Computed values

Calculations on Ru3Co3MoW [P-6m2] with PBE yield a unit-cell edge length a of 5.346 Å, a unit-cell edge length c of 4.217 Å, a density of 12.09 g/cm3, an average nearest-neighbor distance of 2.600 Å, a minimum first-shell distance around Mo of 2.601 Å and a maximum distance from Mo to its first-shell neighbors of 2.674 Å.

With PBEsol, we obtain for NbTiSiGe [Pmmm] (+2% [001] uniaxial strain) a unit-cell edge length a of 3.535 Å, a unit-cell edge length b of 4.577 Å, a unit-cell edge length c of 7.685 Å, a density of 6.450 g/cm3, an average nearest-neighbor distance of 2.592 Å and a minimum first-shell distance around Ge of 2.568 Å.

With PBEsol, we obtain for ZnGaAlO4 [Imma] (+2.4% biaxial strain in the (001) plane) a unit-cell edge length a of 5.913 Å, a unit-cell edge length b of 5.989 Å, a unit-cell edge length c of 8.023 Å, a density of 5.285 g/cm3, an average nearest-neighbor distance of 1.940 Å and a minimum first-shell distance around Ga of 1.979 Å.

Calculations on Nb2Zr2HfO10 [R-3m] with PBE yield a unit-cell edge length a of 3.577 Å, a unit-cell edge length c of 43.96 Å, a density of 7.229 g/cm3, an average nearest-neighbor distance of 2.179 Å, a minimum first-shell distance around O of 2.161 Å and a maximum distance from O to its first-shell neighbors of 2.540 Å.

Calculations on Nb3TiO8 [Immm] with r2SCAN yield a unit-cell edge length a of 5.940 Å, a unit-cell edge length b of 6.728 Å, a unit-cell edge length c of 6.878 Å, a density of 5.493 g/cm3, an average nearest-neighbor distance of 1.978 Å and a minimum first-shell distance around Ti of 1.924 Å.

Calculations on PtCrSe4 [P-3m1] with rev-vdW-DF2 yield a unit-cell edge length a of 3.679 Å, a unit-cell edge length c of 10.49 Å, a density of 7.601 g/cm3 and an average nearest-neighbor distance of 2.516 Å.

Calculations on Sn2AsBr [Amm2] (at 1 GPa) with rVV10 yield a unit-cell edge length a of 4.290 Å, a unit-cell edge length b of 4.367 Å, a unit-cell edge length c of 12.09 Å, a density of 5.753 g/cm3, an average nearest-neighbor distance of 2.865 Å and a minimum first-shell distance around Sn of 2.655 Å.

Calculations on AgK5S3 [P-62m] ((0001) in-plane biaxial strain of -1.5%) with PBEsol yield a unit-cell edge length a of 8.335 Å, a unit-cell edge length c of 4.650 Å, a density of 2.371 g/cm3, an average nearest-neighbor distance of 2.834 Å, a minimum first-shell distance around K of 2.951 Å and a maximum distance from K to its first-shell neighbors of 3.323 Å.